Calculated properties

DFT (LDA) run on PtSi (platinum monosilicide) (P212121) finished: net magnetization = 0.00 μB per atom
DFT (r2SCAN) run on IrGaO4 (I41md) finished: net magnetization = 0.00 μB per atom